Calculated properties

Calculations on an interstitial Ni atom ($\mathrm{Ni_{i}}$) in germanium (Ge) (charge-neutral) with HSE06 (partly with r2SCAN force constants) + T-matrix (remark: not checked against measurements; rough, as an atom is too loosely held to be harmonic) yield a lowest resonant phonon-scattering frequency (sharp or broad, from the scattering phase shifts) of 1.6 THz.
Calculations on Cu incorporated on the Si sublattice (CuSi) in 4H-silicon carbide (No. 186) (polytype: 4H, site: Si (hexagonal), charge: -2, unpaired electrons: 1) with r2SCAN + T-matrix (remark: not checked against measurements; the defect's scattering is probably a little low; a charged defect's resonance can depend on the cell's size; leaves out scattering by the defect's spin or reorientation; rough, as its electronic state depends on the k-points; sensitive to a small gap between the defect's levels) yield a lowest resonant phonon-scattering frequency (sharp or broad, from the scattering phase shifts) of 4.5 THz.
Calculations on interstitial Zn in zinc-blende GaAs (F-43m) (charge +2) with r2SCAN + T-matrix (remark: not checked against measurements; the defect's scattering is probably a little low; a charged defect's resonance can depend on the cell's size) yield a lowest resonant phonon-scattering frequency (sharp or broad, from the scattering phase shifts) of 3.5 THz.
Calculations on Sc on Sn's site in rutile SnO2 (P42/mnm) (charge -1) with PBEsol (partly with r2SCAN force constants) + T-matrix (remark: not checked against measurements; the defect's scattering is probably a little low; a charged defect's resonance can depend on the cell's size) yield a lowest resonant phonon-scattering frequency (sharp or broad, from the scattering phase shifts) of 3.9 THz.
Calculations on an interstitial Fe atom ($\mathrm{Fe_{i}}$) in corundum (alumina) (charge state 0, 2 unpaired spins) with r2SCAN + T-matrix (remark: not checked against measurements; leaves out scattering by the defect's spin or reorientation) yield a lowest resonant phonon-scattering frequency (sharp or broad, from the scattering phase shifts) of 3.0 THz.
Calculations on B incorporated on the In sublattice (BIn) in bixbyite indium oxide (No. 206) (boron shifted to an interstitial-like position next to the vacated C2 indium site, uncharged defect) with PBEsol (partly with r2SCAN force constants) + T-matrix (remark: not checked against measurements) yield a lowest resonant phonon-scattering frequency (sharp or broad, from the scattering phase shifts) of 2.0 THz.
Calculations on an interstitial Zn atom ($\mathrm{Zn_{i}}$) in diamond (carbon) (charge-neutral) with HSE06 (partly with r2SCAN force constants) + T-matrix (remark: not checked against measurements; from a small supercell, whose images affect the defect strongly) yield a lowest resonant phonon-scattering frequency (sharp or broad, from the scattering phase shifts) of 7.0 THz.
With r2SCAN + T-matrix, we obtain for substitutional Mo (MoSi) in silicon (Si) (net charge: -1, unpaired electrons: 1) (remark: not checked against measurements; leaves out scattering by the defect's spin or reorientation; sensitive to a small gap between the defect's levels) a lowest resonant phonon-scattering frequency (sharp or broad, from the scattering phase shifts) of 2.6 THz.